Computed values

rev-vdW-DF2 gives an ordered monolayer of the phosphonic acid C7H9O3P (R-PO(OH)2 → RPO3H* + H*, R = benzyl, H* on a surface anion) on bare wurtzite ZnO(10-10) (surface density 2.39 molecules per nm², 2 in each cell) (remark: not checked against measurements; protons moved, so the layer isn't quite the equation's product) a reaction energy per molecule relative to the uncoated surface and gas-phase molecules (negative = favorable) of -3.87 eV and an area-normalised energy of reaction between the uncoated substrate and the vapour (negative when exothermic) of -9.2 eV/nm².

r²SCAN+rVV10 predicts that a 6-atom copper nucleus on the surface of monolayer MoS2 (unreacted adsorbed state) (remark: this method missed its lab check) has an energy of the heaped or upright form less the flat-lying form of -0.26 eV.

HSE06 on r²SCAN geometries predicts that an In atom (neighbours O at 2.06, 2.08, 2.11 and 2.22 Å; H at 2.09 Å; nearest metal Zn at 3.06 Å; 2.09 Å from the defect) at interstitial H (charge 0; as H on metal; nearest metals Zn at 1.8 Å, Zn at 1.8 Å, In at 2.1 Å, Zn at 2.9 Å and In at 3.5 Å) in a-InGaZnO (In:Ga:Zn = 5:1:6) (remark: a learned potential made the glass; the structure isn't a minimum in HSE06; this method's Ga and In couplings were 30 to 70% too small in two measured radicals; the isotropic part lacks core polarization; this form is never the stable one in HSE06) has an isotropic hyperfine interaction with the indium-115 nucleus of -201 MHz, an A_min(¹¹⁵In) (hyperfine principal value of smallest magnitude) of -184 MHz, a ¹¹⁵In HFCC (intermediate-magnitude principal component) of -208 MHz and a ¹¹⁵In A-tensor principal value (largest by absolute value) of -211 MHz.

ωB97X-D3(BJ) predicts that gaseous Zr(OiPr)4⁻ (doublet, anion of: tetraisopropoxozirconium) (remark: the ion is at best metastable) has a stockholder (Hirshfeld) charge on Zr of 0.56 e, a least positive Hirshfeld charge on one isopropoxo ligand of -0.40 e, a most positive Hirshfeld charge on one isopropoxo ligand of -0.38 e, an integrated spin density on the Zr atom (Hirshfeld partitioning) of 0.82, a lowest Hirshfeld spin population on one isopropoxo ligand of 0.04 and a highest Hirshfeld spin population on one isopropoxo ligand of 0.05.